Calculated properties

| compound | symmetry | system | theory | remark | result |
|---|---|---|---|---|---|
| tetragonal tin monoxide | - | Er-on-Sn substitution | DFT-HSE06 | - | nearest-neighbour Er–O distance, charge state +1 2.20 Å; Δr(Er) from the lattice site, q = +1 0.06 Å |
| the aqueous cleavage of the Ge-F bond of Ge(OH)3-F by water | - | 3 further explicit waters, in pure water, associative path | B3LYP-D4/C-PCM | this method missed its lab check | ΔG at 25 °C from the lower to the upper of the two points defining the ωB97M-V barrier 30.6 kJ/mol |
| first transition state in the aqueous cleavage of the Ga-O bond of Ga(OH)2(H2O)-OSn(OH)3 (a cluster model of an oxide of In, Ga, Zn or Sn, such as IGZO or ITO) by HF2⁻ | - | 3 further explicit waters, etchant at 1 mol/L, a path on which the metal first binds the new group; at this point: Ga-F forms and H transfer | ωB97M-V/SMD//B3LYP-D4 | - | Wiberg bond order between the central Ga and the leaving O 0.49; IAO charge on the central Ga atom 1.36 e; partial charge on the leaving oxygen from intrinsic atomic orbital analysis -0.84 e; Ga-F WBO (bond being formed) 0.08 |
| gas-phase reaction ZrCl3(OiPr) → ZrCl3(OH) + propene | - | - | PBE0-D3(BJ) | - | imaginary frequency of the transition state (absolute value) 969 1/cm; transition-state C-H bond length (bond being broken) 1.201 Å; transition-state O-C bond length (bond being broken) 2.325 Å; d(O-H) of the forming bond in the transition state 1.593 Å |
| a-Si3N4 with 4.3 NH2/nm² and 4.3 NH/nm² | - | 1-hexene adsorbed, cell footprint 1.16 nm², gas pressure set to 10 Pa | transition-state theory on optB88-vdW//r2SCAN+rVV10 | not checked against measurements; one patch of a glass that a learned potential made; the slab has a lower form | log10(θ) at adsorption-desorption equilibrium for the intact molecule, 250 °C, reactions ignored -5.7 |
| electron-impact ion-pair formation from gas-phase AlF(OH)2 giving Al(OH)2⁺ and F⁻ | - | - | ωB97M-V//ωB97X-D3(BJ) | not checked against measurements; a structure keeps a stray imaginary mode | thermodynamic threshold energy at 0 K 10.59 eV |
| α-Al2O3 | R-3c | interstitial Ir, net spin 1 μB at charge +2 and 0 μB at charge +1 | HISS | from an extrapolated curve; such barriers missed their lab check, and real ones can be far lower | hole capture barrier Eb (classical, CCD, initial charge state q = +1) 1.94 eV |
| MgAgSb | F-43m | r2SCAN structure | HSE06 + Boltzmann transport with a constant mean free path | the same calculation in r2SCAN missed its lab check; without dispersion, so weakly bound layers or chains may lie too far apart; the mean Hall coefficient's sign depends on the scattering that is assumed | ordinary Hall coefficient for ωcτ ≪ 1 at 295 K (RH < 0 for electrons) 1.08 ×10⁻¹⁰ m³/C |
| ZrO2 (polar orthorhombic Pca2₁) doped with Gd on 6.25% of the cation sublattice and charge-balanced by vacancies on 1.56% of O sites | - | (111) epitaxial film, biaxial strain of +2%, alloy modelled by one Zr30Gd2O63 SQS, spatially uniform switching via a tetragonal structure | r2SCAN+rVV10 | not checked against measurements; the tetragonal structure is distorted | activation barrier for ferroelectric switching 15.7 meV per formula unit; relative energy of the reversed state (initial state = 0, dopants not redistributed) 8.3 meV per formula unit; switched charge density along c divided by two (Ps) 41.3 μC cm⁻²; spontaneous polarization Ps perpendicular to the film plane 23.4 μC cm⁻² |
| gas-phase reaction C6H5NH2 + Si(OH)3(Si(OH)3) → SiH(OH)3 + Si(OH)3(NHC6H5) | - | second reactant: a molecular model of an oxygen vacancy, which is an Si-Si bond; surface modeled: silica | ωB97X-D3(BJ) | - | entropy of activation at 298 K with respect to the free reactants (singlet channel, 1 bar standard state) -208.4 J/(mol K); ZPE(TS) − ΣZPE(isolated reactants) for the singlet path 11.1 kJ/mol |
| adsorbate-free Si(100) with buckled Si-Si dimers in a p(2×2) arrangement | - | N atom (bonded to 2 C and Sn; N-C 1.44 to 1.46 Å, N-Sn 2.06 Å; one of 2 alike) of intact adsorbed Sn(NMe2)4, coverage = 0.85/nm2 | r2SCAN ΔSCF on r2SCAN+rVV10 geometries | not checked against measurements; at best metastable, as a reacted form is lower | shift in N 1s binding energy from that of N bonded to 2 C and Sn in tetrakis(dimethylamido)tin(IV) vapour -0.32 eV; initial-state contribution to the N 1s core-level shift relative to N bonded to 2 C and Sn in gas-phase Sn(NMe2)4 1.69 eV; final-state (screening) part of the N 1s shift (relative to N bonded to 2 C and Sn in gaseous Sn(NMe2)4) -2.01 eV |
| 4H-silicon carbide | - | O interstitial, μ_tot(q = +1) = 1 μB, μ_tot(q = 0) = 0 μB, q = 0 in a metastable atomic configuration | HISS | this method missed its lab check | (+1/0) level relative to the valence band maximum 0.92 eV; (+1/0) level's depth below the conduction band minimum 2.76 eV |